Simulation summary

With transition-state theory on HSE06-D3(BJ)//r2SCAN+rVV10, we obtain for tetrakis(ethylmethylamido)hafnium adsorbed on hydroxylated monoclinic HfO2(-111), with 2.3 terminal OH and 2.3 bridging OH per nm² (1.31 nm² cell) (remark: not checked against measurements) an Arrhenius Ea for molecular desorption at 250 °C of 2.42 eV, a log10 k_des (k_des in s⁻¹) for desorption of the intact molecule at 150 °C of -3.7, a log10 k_des (k_des in s⁻¹) for desorption of the intact molecule at 250 °C of 1.9, a log10 k_des (k_des in s⁻¹) for desorption of the intact molecule at 350 °C of 5.6 and a log10 k_des (k_des in s⁻¹) for desorption of the intact molecule at 450 °C of 8.3.
Calculations on MoCl5 adsorbed on a full inhibitor layer of butanal (bound by butanal → C4H7O* + ½ H2; 5.4 per nm²), less one molecule per cell, on clean (111) facet of Pt (simulation cell cross-section 1.67 nm²) with transition-state theory on rev-vdW-DF2//r2SCAN+rVV10 (remark: not checked against measurements; it binds more strongly between the inhibitors; rates may be too high at low temperature; the adsorbed precursor is ionized, so this holds only at about one per cell; the reference layer relaxed to a lower form; with estimated vibrations) yield an Arrhenius Ea for molecular desorption at 400 °C of 0.63 eV, a log10 k_des (k_des in s⁻¹) for desorption of the intact molecule at 250 °C of 10.7, a log10 k_des (k_des in s⁻¹) for desorption of the intact molecule at 400 °C of 12.1 and a log10 k_des (k_des in s⁻¹) for desorption of the intact molecule at 550 °C of 13.0.
With transition-state theory on optB88-vdW//r2SCAN+rVV10, we obtain for bis(ethylcyclopentadienyl)ruthenium adsorbed on a full inhibitor layer of butanethiol (bound by BuSH → C4H9S* + H*; 2.5 per nm²), less one molecule per cell, on bare TiC(100) (1.21 nm² cell) (remark: not checked against measurements; with estimated vibrations) an Arrhenius Ea for molecular desorption at 250 °C of 1.29 eV, a log10 k_des (k_des in s⁻¹) for desorption of the intact molecule at 150 °C of 2.9, a log10 k_des (k_des in s⁻¹) for desorption of the intact molecule at 250 °C of 5.8 and a log10 k_des (k_des in s⁻¹) for desorption of the intact molecule at 350 °C of 7.8.
Calculations on tetrakis(ethylmethylamido)hafnium adsorbed on a full inhibitor layer of pyridine (bound by pyridine → pyridine*; 2.5 per nm²) on clean (0001) facet of Ru (simulation cell cross-section 1.57 nm²) with transition-state theory on optB88-vdW//r2SCAN+rVV10 (remark: not checked against measurements; with estimated vibrations) yield an Arrhenius Ea for molecular desorption at 250 °C of 1.04 eV, a log10 k_des (k_des in s⁻¹) for desorption of the intact molecule at 150 °C of 8.0, a log10 k_des (k_des in s⁻¹) for desorption of the intact molecule at 250 °C of 10.4 and a log10 k_des (k_des in s⁻¹) for desorption of the intact molecule at 350 °C of 12.0.
With transition-state theory on optB88-vdW//r2SCAN+rVV10, we obtain for (cyclopentadienyl)tris(dimethylamido)zirconium adsorbed on a full inhibitor layer of (dimethylamino)trimethylsilane (bound by SiMe3(NMe2) + H* → SiC3H9* + C2H7N; 2.8 per nm²), less one molecule per cell, on amorphous SiO2 with 4.1 OH per nm² (1.45 nm² cell) (remark: not checked against measurements; one patch of a glass that a learned potential made; the slab has a lower form; with estimated vibrations) an Arrhenius Ea for molecular desorption at 250 °C of 0.92 eV, a log10 k_des (k_des in s⁻¹) for desorption of the intact molecule at 150 °C of 8.0, a log10 k_des (k_des in s⁻¹) for desorption of the intact molecule at 250 °C of 10.1 and a log10 k_des (k_des in s⁻¹) for desorption of the intact molecule at 350 °C of 11.5.
With transition-state theory on optB88-vdW//r2SCAN+rVV10, we obtain for bis(ethylcyclopentadienyl)ruthenium adsorbed on a full inhibitor layer of 3-hexyne (bound by hexyne + H* → C6H11*; 2.7 per nm²), less one molecule per cell, on amorphous WO3 with 4.1 OH per nm² (a model of tungsten's native oxide) (1.46 nm² cell) (remark: not checked against measurements; one patch of a glass that a learned potential made; with estimated vibrations) an Arrhenius Ea for molecular desorption at 250 °C of 1.13 eV, a log10 k_des (k_des in s⁻¹) for desorption of the intact molecule at 150 °C of 4.7, a log10 k_des (k_des in s⁻¹) for desorption of the intact molecule at 250 °C of 7.3 and a log10 k_des (k_des in s⁻¹) for desorption of the intact molecule at 350 °C of 9.0.
With transition-state theory on r2SCAN+rVV10, we obtain for (1-ethyl-1,4-cyclohexadiene)(ethylbenzene)ruthenium adsorbed on a full inhibitor layer of acetic acid (bound by AcOH → C2H3O2* + ½ H2; 6.7 per nm²), less one molecule per cell, on clean (111) facet of Cu (simulation cell cross-section 1.48 nm²) (remark: not checked against measurements; with estimated vibrations) an Arrhenius Ea for molecular desorption at 250 °C of 0.63 eV, a log10 of the prefactor of molecular desorption in s⁻¹ at 250 °C of 19.1, a log10 k_des (k_des in s⁻¹) for desorption of the intact molecule at 150 °C of 11.5 and a log10 k_des (k_des in s⁻¹) for desorption of the intact molecule at 250 °C of 13.0.
With transition-state theory on rev-vdW-DF2//r2SCAN+rVV10, we obtain for tetrakis(dimethylamido)hafnium adsorbed on a full inhibitor layer of (dimethylamino)trimethylsilane (bound by SiMe3(NMe2) + H* → SiC3H9* + C2H7N; 2.8 per nm²), less one molecule per cell, on wurtzite-phase ZnO(0001) hydroxylated to a coverage of 5.6 bridge-bonded OH per nm² (simulation cell cross-section 1.44 nm²) (remark: not checked against measurements; the polar slab has an unscreened field; with estimated vibrations) an Arrhenius Ea for molecular desorption at 250 °C of 1.24 eV, a log10 k_des (k_des in s⁻¹) for desorption of the intact molecule at 150 °C of 9.8 and a log10 k_des (k_des in s⁻¹) for desorption of the intact molecule at 250 °C of 12.6.
With transition-state theory on r2SCAN+rVV10, we obtain for MoCl5 adsorbed on a full inhibitor layer of 1,2-ethanedithiol (bound by ethanedithiol → C2H5S2* + ½ H2; 3.4 per nm²) on pristine TiN(100) (simulation cell cross-section 1.78 nm²) (remark: not checked against measurements; it binds more strongly between the inhibitors; its electronic state is in doubt; the adsorbed precursor is ionized, so this holds only at about one per cell; the reference layer relaxed to a lower form; with estimated vibrations) an Arrhenius Ea for molecular desorption at 400 °C of 1.83 eV, a log10 of the prefactor of molecular desorption in s⁻¹ at 400 °C of 16.8, a log10 k_des (k_des in s⁻¹) for desorption of the intact molecule at 250 °C of -0.8, a log10 k_des (k_des in s⁻¹) for desorption of the intact molecule at 400 °C of 3.1 and a log10 k_des (k_des in s⁻¹) for desorption of the intact molecule at 550 °C of 5.6.
With transition-state theory on HSE06-D3(BJ)//r2SCAN+rVV10, we obtain for tetrakis(dimethylamido)hafnium adsorbed on a full inhibitor layer of bis(dimethylamino)dimethylsilane (bound by SiMe2(NMe2)2 + H* → SiC4H12N* + C2H7N; 2.0 per nm²) on amorphous MoO3 with 4.1 OH/nm² (model of the native oxide on Mo) (simulation cell cross-section 1.46 nm²) (remark: not checked against measurements; one patch of a glass that a learned potential made; with estimated vibrations) an Arrhenius Ea for molecular desorption at 250 °C of 1.09 eV, a log10 k_des (k_des in s⁻¹) for desorption of the intact molecule at 150 °C of 7.5, a log10 k_des (k_des in s⁻¹) for desorption of the intact molecule at 250 °C of 10.0 and a log10 k_des (k_des in s⁻¹) for desorption of the intact molecule at 350 °C of 11.6.
With transition-state theory on optB88-vdW//r2SCAN+rVV10, we obtain for tetrakis(dimethylamido)hafnium adsorbed on a full inhibitor layer of butanethiol (bound by BuSH → C4H9S* + H*; 3.6 per nm²), less one molecule per cell, on clean CoSi2(111) surface with Si-Co-Si trilayer termination (simulation cell cross-section 1.10 nm²) (remark: not checked against measurements; with estimated vibrations) an Arrhenius Ea for molecular desorption at 250 °C of 1.27 eV, a log10 k_des (k_des in s⁻¹) for desorption of the intact molecule at 150 °C of 3.9, a log10 k_des (k_des in s⁻¹) for desorption of the intact molecule at 250 °C of 6.8 and a log10 k_des (k_des in s⁻¹) for desorption of the intact molecule at 350 °C of 8.8.
Calculations on MoCl5 adsorbed on a full inhibitor layer of aniline (bound by aniline → aniline*; 1.3 per nm²) on clean (111) facet of Ir (simulation cell cross-section 1.59 nm²) with transition-state theory on r2SCAN+rVV10 (remark: not checked against measurements; with estimated vibrations) yield an Arrhenius Ea for molecular desorption at 400 °C of 4.36 eV, a log10 of the prefactor of molecular desorption in s⁻¹ at 400 °C of 19.1, a log10 k_des (k_des in s⁻¹) for desorption of the intact molecule at 250 °C of -23.0, a log10 k_des (k_des in s⁻¹) for desorption of the intact molecule at 400 °C of -13.6 and a log10 k_des (k_des in s⁻¹) for desorption of the intact molecule at 550 °C of -7.7.
Calculations on MoO2Cl2 adsorbed on a full inhibitor layer of butylsilane (bound by SiH3(nBu) + H* → SiC4H11* + H2; 2.7 per nm²) on amorphous Al2O3 with 7.2 OH/nm² (simulation cell cross-section 1.11 nm²) with transition-state theory on ωB97M-V//r2SCAN+rVV10 (remark: not checked against measurements; one patch of a glass that a learned potential made; the slab has a lower form; with estimated vibrations) yield an Arrhenius Ea for molecular desorption at 400 °C of 0.83 eV, a log10 k_des (k_des in s⁻¹) for desorption of the intact molecule at 250 °C of 10.1, a log10 k_des (k_des in s⁻¹) for desorption of the intact molecule at 400 °C of 12.0 and a log10 k_des (k_des in s⁻¹) for desorption of the intact molecule at 550 °C of 13.1.
With transition-state theory on optB88-vdW//r2SCAN+rVV10, we obtain for MoCl5 adsorbed on a full inhibitor layer of (dimethylamino)dimethyl(octyl)silane (bound by SiMe2(nOct)(NMe2) → SiC12H28N* + ½ H2; 2.6 per nm²) on clean (110) facet of Mo (simulation cell cross-section 1.54 nm²) (remark: not checked against measurements; each molecule is taken to wait as the bound ion; the adsorbed precursor is ionized, so this holds only at about one per cell; with estimated vibrations) an Arrhenius Ea for molecular desorption at 400 °C of 2.20 eV, a log10 k_des (k_des in s⁻¹) for desorption of the intact molecule at 250 °C of -4.3, a log10 k_des (k_des in s⁻¹) for desorption of the intact molecule at 400 °C of 0.4 and a log10 k_des (k_des in s⁻¹) for desorption of the intact molecule at 550 °C of 3.4.
Calculations on tricarbonyl(trimethylenemethane)ruthenium adsorbed on tungsten (110) surface with an ordered (2×1) oxygen adlayer in three-fold hollows at half-monolayer coverage (simulation cell cross-section 1.13 nm²) with transition-state theory on optB88-vdW//r2SCAN+rVV10 (remark: not checked against measurements; a bond of the adsorbed molecule is much longer than in the gas; a lower, reacted state exists) yield an Arrhenius Ea for molecular desorption at 250 °C of 0.71 eV, a log10 k_des (k_des in s⁻¹) for desorption of the intact molecule at 150 °C of 11.0 and a log10 k_des (k_des in s⁻¹) for desorption of the intact molecule at 250 °C of 12.6.
With transition-state theory on rev-vdW-DF2//r2SCAN+rVV10, we obtain for bis(N,N'-diisopropylacetamidinato)cobalt adsorbed on amorphous Si3N4 with 4.3 NH2 and 4.3 NH per nm² (2.33 nm² cell) (remark: not checked against measurements; one patch of a glass that a learned potential made; the slab has a lower form) an Arrhenius Ea for molecular desorption at 250 °C of 1.01 eV, a log10 k_des (k_des in s⁻¹) for desorption of the intact molecule at 150 °C of 7.3, a log10 k_des (k_des in s⁻¹) for desorption of the intact molecule at 250 °C of 9.6, a log10 k_des (k_des in s⁻¹) for desorption of the intact molecule at 350 °C of 11.1 and a log10 k_des (k_des in s⁻¹) for desorption of the intact molecule at 450 °C of 12.2.